Relaxed structures from a DFT study of the etch step (*O)SiF3 + Cl2(g) → *OCl + SiClF3(g) (Cl2 breaking the last Si-O back bond; once the site has reacted with 1 HF) on amorphous SiO2 with 4.1 F per nm²

They can include metastable forms and reference structures, such as a clean host or a free molecule. Learned potentials proposed many of the starting structures, and made any amorphous part.

A slab (F7H7O54Si29), relaxed in r2SCAN+rVV10 with the first 34 atoms held:
97
Lattice="12.0481 0 0 -0.1842 12.0409 0 0 0 27.5" pbc="T T F"
H 6.495 8.504 6
H 1.397 2.37 6.221
H 5.891 4.253 6.189
H 11.44 11.547 6.235
O 0.269 11.591 6.618
O 0.771 2.226 6.933
O 8.161 3.645 7.092
H 10.633 4.226 7.212
Si 6.606 3.958 7.436
Si 6.571 8.685 7.449
Si 0.771 0.764 7.654
O 7.192 10.182 7.743
H 2.94 4.14 7.884
Si 9.444 3.98 8.027
O 5.941 2.668 8.148
O 7.549 7.546 8.092
O 5.076 8.57 8.086
O 2.237 0.405 8.21
O 6.488 5.182 8.481
O 9.145 0.083 8.704
O 11.695 0.874 8.784
O 9.067 5.368 8.81
O 3.884 10.753 8.875
O 9.703 2.679 8.951
Si 7.654 6.183 8.968
Si 7.948 10.878 9
Si 3.326 0.06 9.347
Si 10.2 1.178 9.301
Si 4.285 9.267 9.312
O 8.806 9.659 9.647
O 2.968 8.441 9.835
O 6.863 11.426 10.101
O 5.329 9.28 10.562
O 2.308 11.819 10.685
Si 3.018 4.297 9.329
O 2.999 5.891 9.477
O 4.468 1.167 9.661
Si 5.359 2.516 9.658
O 4.391 3.755 9.988
O 1.82 3.569 10.143
O 7.277 6.461 10.506
Si 2.832 7.027 10.581
O 6.541 2.622 10.776
O 10.357 1.093 10.903
Si 9.172 9.46 11.226
O 1.379 6.792 11.278
O 11.749 3.286 11.535
O 10.65 9.994 11.538
O 4.106 7.044 11.597
O 9.067 3.191 11.707
Si 1.317 3.309 11.662
O 9 7.935 11.697
Si 7.105 11.501 11.71
Si 10.472 2.378 11.892
Si 7.639 2.458 11.949
Si 4.979 8.392 11.923
Si 7.668 7.051 11.958
Si 1.99 0.275 12.135
O 7.96 0.88 12.066
O 8.134 10.341 12.097
O 1.946 1.908 12.219
O 0.313 11.781 12.361
O 6.401 7.92 12.522
O 1.725 4.578 12.619
Si 1.174 6.113 12.745
O 5.85 11.393 12.734
Si 11.389 10.596 12.84
O 4.036 9.271 12.896
O 8.083 5.915 13.021
O 2.739 11.605 13.253
O 10.711 1.87 13.399
O 7.167 2.897 13.446
O 11.73 6.069 13.418
O 0.178 9.35 13.445
H 7.417 5.371 13.45
O 1.938 7.198 13.7
O 10.338 11.291 13.882
Si 3.371 10.288 13.966
Si 1.152 8.464 14.392
Si 5.883 11.465 14.374
Si 10.26 0.747 14.458
F 8.744 8.491 14.499
Si 7.387 1.994 14.792
O 6.17 0.943 14.891
O 8.739 1.112 14.857
O 2.296 9.489 14.885
F 7.111 10.64 14.903
O 4.537 10.814 14.945
Si 11.493 6.331 15.019
O 9.936 6.369 15.398
O 0.168 7.728 15.463
Si 8.746 7.411 15.635
F 11.141 0.901 15.748
F 7.371 6.667 15.674
F 0.094 5.134 15.802
F 7.342 2.99 15.997
F 8.928 8.151 17

A slab (Cl2F7H7O54Si29), relaxed in r2SCAN+rVV10 with the first 34 atoms held:
99
Lattice="12.0481 0 0 -0.1842 12.0409 0 0 0 27.5" pbc="T T F"
H 6.495 8.504 6
H 1.397 2.37 6.221
H 5.891 4.253 6.189
H 11.44 11.547 6.235
O 0.269 11.591 6.618
O 0.771 2.226 6.933
O 8.161 3.645 7.092
H 10.633 4.226 7.212
Si 6.606 3.958 7.436
Si 6.571 8.685 7.449
Si 0.771 0.764 7.654
O 7.192 10.182 7.743
H 2.94 4.14 7.884
Si 9.444 3.98 8.027
O 5.941 2.668 8.148
O 7.549 7.546 8.092
O 5.076 8.57 8.086
O 2.237 0.405 8.21
O 6.488 5.182 8.481
O 9.145 0.083 8.704
O 11.695 0.874 8.784
O 9.067 5.368 8.81
O 3.884 10.753 8.875
O 9.703 2.679 8.951
Si 7.654 6.183 8.968
Si 7.948 10.878 9
Si 3.326 0.06 9.347
Si 10.2 1.178 9.301
Si 4.285 9.267 9.312
O 8.806 9.659 9.647
O 2.968 8.441 9.835
O 6.863 11.426 10.101
O 5.329 9.28 10.562
O 2.308 11.819 10.685
Si 3.019 4.297 9.328
O 3.005 5.89 9.47
O 4.468 1.166 9.661
Si 5.359 2.516 9.657
O 4.391 3.754 9.989
O 1.819 3.569 10.139
O 7.284 6.469 10.506
Si 2.835 7.025 10.575
O 6.543 2.622 10.772
O 10.356 1.095 10.903
Si 9.167 9.463 11.229
O 1.381 6.789 11.268
O 11.753 3.284 11.54
O 10.644 10.005 11.535
O 4.107 7.041 11.593
O 9.067 3.193 11.704
Si 1.322 3.309 11.661
O 8.998 7.944 11.723
Si 7.1 11.503 11.71
Si 10.472 2.38 11.892
Si 7.638 2.46 11.946
Si 4.977 8.39 11.922
Si 7.667 7.049 11.965
Si 1.989 0.276 12.134
O 7.956 0.882 12.069
O 8.128 10.344 12.1
O 1.953 1.91 12.218
O 0.307 11.794 12.359
O 6.396 7.916 12.524
O 1.737 4.579 12.613
Si 1.178 6.112 12.735
O 5.838 11.395 12.725
Si 11.383 10.607 12.836
O 4.03 9.267 12.894
O 8.078 5.9 13.015
O 2.732 11.601 13.253
O 10.701 1.875 13.402
O 7.163 2.909 13.44
H 7.421 5.312 13.399
O 11.732 6.061 13.397
O 0.175 9.363 13.437
O 1.93 7.203 13.691
O 10.329 11.298 13.88
Si 3.366 10.283 13.965
Si 1.14 8.467 14.384
Si 5.874 11.47 14.365
Si 10.237 0.751 14.454
F 8.517 8.317 14.672
Si 7.366 2.005 14.789
O 6.15 0.952 14.873
O 8.721 1.123 14.858
O 2.289 9.486 14.884
F 7.112 10.66 14.891
O 4.535 10.809 14.941
Si 11.509 6.312 15.002
O 9.957 6.277 15.378
O 0.144 7.731 15.443
F 7.377 6.273 15.722
Si 8.668 7.157 15.716
F 11.117 0.901 15.753
F 0.18 5.146 15.772
F 7.293 2.999 15.993
F 8.803 7.811 17.132
Cl 10.221 3.088 17.39
Cl 9.354 4.642 18.287

A slab (Cl2F7H7O54Si29), relaxed in r2SCAN+rVV10 with the first 34 atoms held:
99
Lattice="12.0481 0 0 -0.1842 12.0409 0 0 0 27.5" pbc="T T F"
H 6.495 8.504 6
H 1.397 2.37 6.221
H 5.891 4.253 6.189
H 11.44 11.547 6.235
O 0.269 11.591 6.618
O 0.771 2.226 6.933
O 8.161 3.645 7.092
H 10.633 4.226 7.212
Si 6.606 3.958 7.436
Si 6.571 8.685 7.449
Si 0.771 0.764 7.654
O 7.192 10.182 7.743
H 2.94 4.14 7.884
Si 9.444 3.98 8.027
O 5.941 2.668 8.148
O 7.549 7.546 8.092
O 5.076 8.57 8.086
O 2.237 0.405 8.21
O 6.488 5.182 8.481
O 9.145 0.083 8.704
O 11.695 0.874 8.784
O 9.067 5.368 8.81
O 3.884 10.753 8.875
O 9.703 2.679 8.951
Si 7.654 6.183 8.968
Si 7.948 10.878 9
Si 3.326 0.06 9.347
Si 10.2 1.178 9.301
Si 4.285 9.267 9.312
O 8.806 9.659 9.647
O 2.968 8.441 9.835
O 6.863 11.426 10.101
O 5.329 9.28 10.562
O 2.308 11.819 10.685
Si 3.019 4.296 9.329
O 3.002 5.89 9.472
O 4.468 1.166 9.661
Si 5.359 2.516 9.658
O 4.391 3.754 9.989
O 1.82 3.568 10.141
O 7.277 6.466 10.505
Si 2.834 7.026 10.577
O 6.541 2.621 10.776
O 10.355 1.093 10.903
Si 9.17 9.46 11.227
O 1.38 6.789 11.27
O 11.75 3.283 11.536
O 10.648 9.997 11.54
O 4.107 7.041 11.594
O 9.066 3.191 11.707
Si 1.318 3.307 11.661
O 8.999 7.937 11.704
Si 7.103 11.5 11.71
Si 10.472 2.377 11.894
Si 7.638 2.458 11.948
Si 4.977 8.391 11.922
Si 7.666 7.05 11.959
Si 1.989 0.273 12.135
O 7.954 0.88 12.071
O 8.131 10.34 12.098
O 1.948 1.908 12.218
O 0.312 11.781 12.363
O 6.399 7.919 12.523
O 1.73 4.578 12.615
Si 1.176 6.112 12.737
O 5.845 11.387 12.732
Si 11.385 10.597 12.843
O 4.033 9.268 12.895
O 8.077 5.905 13.013
O 2.737 11.602 13.253
O 10.706 1.873 13.401
O 7.166 2.901 13.446
H 7.409 5.365 13.443
O 11.731 6.069 13.402
O 0.171 9.351 13.449
O 1.937 7.199 13.691
O 10.334 11.295 13.884
Si 3.367 10.284 13.966
Si 1.147 8.459 14.39
Si 5.877 11.462 14.371
Si 10.256 0.75 14.463
F 8.658 8.467 14.546
Si 7.379 1.99 14.786
O 6.16 0.943 14.882
O 8.736 1.12 14.865
O 2.292 9.485 14.884
F 7.109 10.649 14.906
O 4.534 10.809 14.945
Si 11.485 6.323 15.003
O 9.926 6.363 15.354
O 0.166 7.715 15.458
Si 8.705 7.35 15.646
F 7.349 6.569 15.665
F 11.138 0.903 15.752
F 0.079 5.117 15.778
F 7.315 2.982 16.001
F 8.873 8.047 17.035
Cl 9.171 4.253 17.774
Cl 10.548 5.307 18.756

A slab (ClF4H7O54Si28), relaxed in r2SCAN+rVV10 with the first 34 atoms held:
94
Lattice="12.0481 0 0 -0.1842 12.0409 0 0 0 27.5" pbc="T T F"
H 6.495 8.504 6
H 1.397 2.37 6.221
H 5.891 4.253 6.189
H 11.44 11.547 6.235
O 0.269 11.591 6.618
O 0.771 2.226 6.933
O 8.161 3.645 7.092
H 10.633 4.226 7.212
Si 6.606 3.958 7.436
Si 6.571 8.685 7.449
Si 0.771 0.764 7.654
O 7.192 10.182 7.743
H 2.94 4.14 7.884
Si 9.444 3.98 8.027
O 5.941 2.668 8.148
O 7.549 7.546 8.092
O 5.076 8.57 8.086
O 2.237 0.405 8.21
O 6.488 5.182 8.481
O 9.145 0.083 8.704
O 11.695 0.874 8.784
O 9.067 5.368 8.81
O 3.884 10.753 8.875
O 9.703 2.679 8.951
Si 7.654 6.183 8.968
Si 7.948 10.878 9
Si 3.326 0.06 9.347
Si 10.2 1.178 9.301
Si 4.285 9.267 9.312
O 8.806 9.659 9.647
O 2.968 8.441 9.835
O 6.863 11.426 10.101
O 5.329 9.28 10.562
O 2.308 11.819 10.685
Si 3.02 4.298 9.33
O 3.009 5.892 9.472
O 4.468 1.166 9.661
Si 5.363 2.515 9.663
O 4.39 3.751 9.987
O 1.817 3.589 10.157
O 7.269 6.469 10.5
Si 2.847 7.026 10.579
O 6.535 2.619 10.792
O 10.354 1.086 10.902
Si 9.171 9.455 11.224
O 1.395 6.798 11.278
O 11.735 3.276 11.53
O 10.655 9.985 11.523
O 4.119 7.041 11.594
O 9.059 3.185 11.734
Si 1.3 3.31 11.667
O 8.993 7.935 11.711
Si 7.112 11.502 11.708
Si 10.461 2.366 11.896
Si 4.985 8.392 11.922
Si 7.626 2.456 11.975
Si 7.656 7.037 11.958
Si 1.994 0.279 12.135
O 7.97 0.876 12.053
O 8.145 10.344 12.101
O 1.943 1.913 12.222
O 0.314 11.787 12.349
O 6.414 7.949 12.521
O 1.669 4.58 12.644
Si 1.153 6.125 12.737
O 5.86 11.385 12.74
Si 11.403 10.589 12.816
O 7.938 5.792 12.926
O 4.021 9.266 12.884
O 11.675 6.15 13.341
O 2.736 11.604 13.26
O 10.718 1.852 13.399
O 0.215 9.347 13.396
O 7.153 2.822 13.484
O 1.921 7.174 13.725
H 8.369 5.932 13.777
O 10.357 11.265 13.877
Si 3.369 10.28 13.962
Si 1.152 8.466 14.38
Si 5.901 11.415 14.379
Si 10.283 0.722 14.456
Si 7.406 1.938 14.822
O 8.764 1.058 14.871
Si 11.278 6.508 14.884
Cl 9.097 8.368 14.923
O 2.295 9.481 14.889
F 7.126 10.551 14.87
O 4.547 10.775 14.943
O 6.207 0.867 14.955
O 9.656 6.773 15.046
O 0.112 7.758 15.428
F 11.181 0.872 15.736
F 11.499 5.226 15.758
F 7.379 2.921 16.039

A slab (ClF4H7O54Si28), relaxed in r2SCAN+rVV10 with the first 34 atoms held:
94
Lattice="12.0481 0 0 -0.1842 12.0409 0 0 0 27.5" pbc="T T F"
H 6.495 8.504 6
H 1.397 2.37 6.221
H 5.891 4.253 6.189
H 11.44 11.547 6.235
O 0.269 11.591 6.618
O 0.771 2.226 6.933
O 8.161 3.645 7.092
H 10.633 4.226 7.212
Si 6.606 3.958 7.436
Si 6.571 8.685 7.449
Si 0.771 0.764 7.654
O 7.192 10.182 7.743
H 2.94 4.14 7.884
Si 9.444 3.98 8.027
O 5.941 2.668 8.148
O 7.549 7.546 8.092
O 5.076 8.57 8.086
O 2.237 0.405 8.21
O 6.488 5.182 8.481
O 9.145 0.083 8.704
O 11.695 0.874 8.784
O 9.067 5.368 8.81
O 3.884 10.753 8.875
O 9.703 2.679 8.951
Si 7.654 6.183 8.968
Si 7.948 10.878 9
Si 3.326 0.06 9.347
Si 10.2 1.178 9.301
Si 4.285 9.267 9.312
O 8.806 9.659 9.647
O 2.968 8.441 9.835
O 6.863 11.426 10.101
O 5.329 9.28 10.562
O 2.308 11.819 10.685
Si 3.017 4.3 9.333
O 3.003 5.893 9.476
O 4.469 1.165 9.661
Si 5.361 2.515 9.661
O 4.388 3.75 9.988
O 1.814 3.59 10.159
O 7.271 6.474 10.494
Si 2.838 7.028 10.583
O 6.539 2.613 10.789
O 10.348 1.103 10.903
Si 9.171 9.444 11.223
O 1.385 6.798 11.282
O 11.727 3.293 11.535
O 10.652 9.977 11.531
O 4.112 7.042 11.596
Si 1.297 3.318 11.671
O 8.993 7.921 11.696
Si 7.115 11.494 11.708
O 9.052 3.206 11.771
Si 10.464 2.372 11.906
Si 4.986 8.388 11.923
O 7.99 0.868 12.041
Si 7.618 2.437 11.978
Si 7.653 7.033 11.962
Si 1.991 0.278 12.135
O 8.137 10.328 12.099
O 1.929 1.914 12.219
O 0.313 11.78 12.348
O 6.408 7.925 12.529
O 1.666 4.586 12.646
Si 1.149 6.134 12.749
O 5.867 11.404 12.743
H 8.597 5.198 12.809
Si 11.403 10.581 12.824
O 4.033 9.275 12.882
O 7.907 5.839 13.003
O 2.742 11.611 13.256
O 10.723 1.853 13.403
O 11.681 6.16 13.378
O 0.217 9.346 13.409
O 7.145 2.812 13.481
O 1.936 7.187 13.716
O 10.355 11.267 13.876
Si 3.379 10.289 13.96
Si 1.167 8.471 14.39
Si 5.91 11.42 14.385
Si 10.285 0.72 14.461
Si 7.406 1.943 14.834
O 8.767 1.067 14.868
Si 11.328 6.494 14.949
Cl 9.098 8.25 14.942
O 2.308 9.493 14.887
F 7.136 10.551 14.861
O 4.554 10.783 14.942
O 6.213 0.869 14.969
O 9.729 6.709 15.218
O 0.16 7.763 15.457
F 11.183 0.871 15.739
F 11.653 5.207 15.785
F 7.382 2.932 16.041

A slab (ClF4H7O54Si28), relaxed in r2SCAN+rVV10 with the first 34 atoms held:
94
Lattice="12.0481 0 0 -0.1842 12.0409 0 0 0 27.5" pbc="T T F"
H 6.495 8.504 6
H 1.397 2.37 6.221
H 5.891 4.253 6.189
H 11.44 11.547 6.235
O 0.269 11.591 6.618
O 0.771 2.226 6.933
O 8.161 3.645 7.092
H 10.633 4.226 7.212
Si 6.606 3.958 7.436
Si 6.571 8.685 7.449
Si 0.771 0.764 7.654
O 7.192 10.182 7.743
H 2.94 4.14 7.884
Si 9.444 3.98 8.027
O 5.941 2.668 8.148
O 7.549 7.546 8.092
O 5.076 8.57 8.086
O 2.237 0.405 8.21
O 6.488 5.182 8.481
O 9.145 0.083 8.704
O 11.695 0.874 8.784
O 9.067 5.368 8.81
O 3.884 10.753 8.875
O 9.703 2.679 8.951
Si 7.654 6.183 8.968
Si 7.948 10.878 9
Si 3.326 0.06 9.347
Si 10.2 1.178 9.301
Si 4.285 9.267 9.312
O 8.806 9.659 9.647
O 2.968 8.441 9.835
O 6.863 11.426 10.101
O 5.329 9.28 10.562
O 2.308 11.819 10.685
Si 3.017 4.298 9.331
O 3 5.892 9.478
O 4.469 1.167 9.663
Si 5.363 2.517 9.664
O 4.388 3.752 9.987
O 1.815 3.585 10.156
O 7.266 6.487 10.494
Si 2.844 7.028 10.583
O 6.536 2.627 10.793
O 10.358 1.088 10.901
Si 9.17 9.458 11.226
O 1.395 6.797 11.292
O 11.739 3.278 11.543
O 10.66 9.979 11.517
O 4.118 7.044 11.597
O 9.065 3.186 11.74
Si 1.305 3.308 11.668
O 8.986 7.946 11.74
Si 7.112 11.506 11.708
Si 10.464 2.363 11.901
Si 4.983 8.397 11.923
O 7.97 0.881 12.047
Si 7.628 2.461 11.977
Si 7.648 7.042 11.957
Si 1.997 0.279 12.134
O 8.151 10.355 12.099
O 1.946 1.912 12.222
O 0.32 11.781 12.349
O 6.41 7.954 12.526
O 1.691 4.575 12.644
O 5.864 11.387 12.743
Si 1.171 6.116 12.751
Si 11.41 10.581 12.811
O 7.914 5.785 12.915
O 4.018 9.272 12.882
O 2.742 11.612 13.26
O 10.723 1.837 13.4
O 11.699 6.108 13.377
O 0.221 9.333 13.385
O 7.157 2.821 13.487
H 8.408 5.954 13.725
O 1.934 7.174 13.733
O 10.368 11.247 13.879
Si 3.375 10.29 13.962
Si 1.166 8.471 14.38
Si 5.91 11.411 14.384
Si 10.286 0.704 14.455
O 9.677 7.009 14.715
Si 7.412 1.932 14.822
O 8.767 1.046 14.864
Si 11.261 6.559 14.878
O 2.3 9.493 14.889
F 7.124 10.54 14.874
O 4.55 10.779 14.946
O 6.212 0.865 14.959
O 0.133 7.773 15.439
F 11.18 0.86 15.737
F 11.342 5.347 15.867
F 7.395 2.913 16.041
Cl 9.008 7.607 16.156

A slab (ClF4H7O54Si28), relaxed in r2SCAN+rVV10 with the first 34 atoms held:
94
Lattice="12.0481 0 0 -0.1842 12.0409 0 0 0 27.5" pbc="T T F"
H 6.495 8.504 6
H 1.397 2.37 6.221
H 5.891 4.253 6.189
H 11.44 11.547 6.235
O 0.269 11.591 6.618
O 0.771 2.226 6.933
O 8.161 3.645 7.092
H 10.633 4.226 7.212
Si 6.606 3.958 7.436
Si 6.571 8.685 7.449
Si 0.771 0.764 7.654
O 7.192 10.182 7.743
H 2.94 4.14 7.884
Si 9.444 3.98 8.027
O 5.941 2.668 8.148
O 7.549 7.546 8.092
O 5.076 8.57 8.086
O 2.237 0.405 8.21
O 6.488 5.182 8.481
O 9.145 0.083 8.704
O 11.695 0.874 8.784
O 9.067 5.368 8.81
O 3.884 10.753 8.875
O 9.703 2.679 8.951
Si 7.654 6.183 8.968
Si 7.948 10.878 9
Si 3.326 0.06 9.347
Si 10.2 1.178 9.301
Si 4.285 9.267 9.312
O 8.806 9.659 9.647
O 2.968 8.441 9.835
O 6.863 11.426 10.101
O 5.329 9.28 10.562
O 2.308 11.819 10.685
Si 3.014 4.296 9.33
O 2.988 5.89 9.483
O 4.468 1.168 9.663
Si 5.361 2.519 9.663
O 4.387 3.755 9.986
O 1.815 3.57 10.146
O 7.271 6.508 10.487
Si 2.834 7.029 10.586
O 6.535 2.631 10.792
O 10.357 1.091 10.902
Si 9.162 9.456 11.23
O 1.385 6.8 11.296
O 11.743 3.283 11.543
O 10.652 9.977 11.52
O 4.11 7.045 11.598
O 9.066 3.189 11.733
Si 1.31 3.306 11.663
Si 7.108 11.51 11.708
O 8.973 7.949 11.762
Si 10.467 2.37 11.899
Si 4.975 8.398 11.924
Si 7.63 2.468 11.972
Si 7.633 7.043 11.961
Si 1.992 0.277 12.133
O 7.963 0.887 12.054
O 8.144 10.358 12.1
O 1.944 1.909 12.221
O 0.314 11.778 12.343
O 6.397 7.95 12.541
O 1.716 4.573 12.626
O 5.855 11.393 12.738
Si 1.175 6.108 12.754
Si 11.403 10.581 12.812
O 7.888 5.745 12.858
O 4.012 9.276 12.881
O 2.734 11.613 13.262
O 10.721 1.846 13.399
O 11.722 6.069 13.422
O 0.21 9.336 13.392
O 7.162 2.836 13.486
O 1.936 7.177 13.729
H 7.888 5.737 13.82
O 10.363 11.256 13.876
Si 3.365 10.289 13.964
Si 1.154 8.466 14.38
Si 5.901 11.416 14.379
Si 10.289 0.712 14.454
Si 7.413 1.931 14.811
O 8.77 1.058 14.87
O 2.29 9.491 14.887
F 7.119 10.551 14.867
O 4.542 10.785 14.944
O 6.209 0.873 14.951
Si 11.453 6.379 15.006
O 9.858 6.591 15.349
O 0.134 7.763 15.444
F 11.183 0.868 15.736
Cl 8.981 5.198 15.74
F -0.039 5.174 15.845
F 7.391 2.923 16.033
